{"formula": "(0001) BO3Pb surface", "sg": "R-3", "xc": "r²SCAN", "IP [eV]": 5.4}
{"formula": "Ba2MgO3", "sg": "C2/c", "xc": "G₀W₀@r2SCAN", "theoretical fundamental band gap from G₀W₀ [eV]": 5.76}
{"formula": "(211) Al2LaO6Y surface", "sg": "Pmn21", "xc": "r²SCAN", "surface energy [J/m^2]": 1.5}
{"formula": "BiCu16O32Y7", "sg": "P2", "xc": "HSE06", "ρ [g cm⁻³]": 6.41}
{"formula": "BPd6Zn2", "sg": "Fm-3m", "xc": "r²SCAN", "cell volume per atom [Å³ per atom]": 14}
{"formula": "LiInO2 (lithium indate)", "sg": "I41/amd", "case": "missing oxygen atom (v_O)", "xc": "r2SCAN, against HSE06's band edges", "O vacancy donor level below the CBM [eV]": 0.83, "min(E_T − E_V, E_C − E_T) for the deepest defect level [eV]": 0.83}
{"formula": "Ge2YZr", "sg": "P21/m", "xc": "r2SCAN+rVV10", "G [GPa]": 64, "Young's modulus (Y) [GPa]": 159}
{"formula": "(131) K3Ni2O6Ta surface", "sg": "C2/m", "xc": "r2SCAN+U", "surface energy [J/m^2]": 0.6}
{"formula": "(0001) ScTe3 surface", "sg": "P-3m1", "xc": "r2SCAN+D4", "IP [eV]": 5.7}
{"formula": "(001) Ca3Cd7Cl10H10O10 surface", "sg": "P21/m", "xc": "HSE06, as a correction to r2SCAN+rVV10", "HSE06 ionisation potential (IP) [eV]": 7.44, "HSE06 electron affinity of the most stable surface [eV]": 2.61}
{"formula": "Al2Be12Mg3N12", "sg": "P-31m", "case": "neutral missing nitrogen atom (v_N), N-rich", "xc": "r²SCAN", "formation energy [eV]": 6.1}
{"formula": "η-NNi2Ti4", "xc": "r²SCAN", "cell volume per atom [Å³ per atom]": 13}